- zinc-blende GaAs in F-43m, interstitial Ta, charge +1, spin 1, about C3v symmetry, nucleus: As with 4 Ga at 2.47 to 2.55 Å and 1 Ta at 2.83 Å, 2.83 Å from the atom with the most spin, mean of 3 alike: r²SCAN on HSE06 geometries (remark: the isotropic part lacks core polarization; in a test radical the isotropic part was over 25% off the all-electron value) isotropic hyperfine coupling to arsenic-75 10.1 MHz, axial hyperfine interaction parameter b for ⁷⁵As (where A∥ = a + 2b) 16.9 MHz